[HSE06] In2Te3 in R-3c, (10-11) slab, 12.2 Å thick: theoretical E_g = 0.93 eV [experiment: bulk In2Te3 (F-43m): band gap 1.0 eV (298 K)]
[HSE06] ZnCa2O3 in Cmc2_1: theoretical E_g = 4.09 eV
[r2SCAN] RhHfSi in Pnma: theoretical E_g = 0.00 eV
[LC-ωPBE] PtNa2Se2 in Cmc2_1: theoretical E_g = 6.92 eV
[GW (G₀W₀@r²SCAN)] HfNa2I6 in R-3: theoretical E_g = 4.07 eV
[HSE12s] WSnS3Se in Imm2, (110) surface, 15.3 Å film: theoretical E_g = 0.00 eV
[HSE06] AgAuTiMg in F-43m, (110) slab, 9.1 Å thick: theoretical E_g = 0.00 eV
[HSE06] ilmenite-type TiZnO3 in R-3, (10-11) slab, 4.2 Å thick: theoretical E_g = 4.70 eV [experiment: bulk TiZnO3 (R-3): band gap 3.06 eV]
[PBEsol] Al5PtIr4 in P4/mmm, (110) slab, 6.2 Å thick: theoretical E_g = 0.00 eV
[HSE12] SrZrO3 in C2/c, (001) surface, 11.1 Å film: theoretical E_g = 5.16 eV
[PBEsol+DMFT] Pt3CoIr4Sr8 in R3m: theoretical E_g = 0.00 eV
[PBEsol] TaSc2BC in C2: theoretical E_g = 0.00 eV
[WC] Zn4CdMgO6 in C2/m, (100) slab, 19.5 Å thick: theoretical E_g = 0.95 eV
[optB88-vdW] Hg2CdS3 in I-4m2, (100) slab, 4.1 Å thick: theoretical E_g = 1.52 eV
[HSE06] NiLaAs2 in P4/nmm: theoretical E_g = 0.00 eV
[HSE06] ZrSc3 in P4/mmm, (110) slab, 11.3 Å thick: theoretical E_g = 0.00 eV